Simulation summary

At the HSE06 level, LaNbVO6 (space group C2) shows an ion-clamped dielectric constant of 4.53, a n of 2.13, a birefringence Δn of 0.279, a reflectivity below the band gap of 0.130 and an optical polarizability of 15.5 Å³ per formula unit.
According to HSE06, NiGeF6 (space group R-3) has an ion-clamped dielectric constant of 2.22, a n of 1.49, a birefringence Δn of 0.011, a reflectivity below the band gap of 0.039 and an optical polarizability of 6.35 Å³ per formula unit.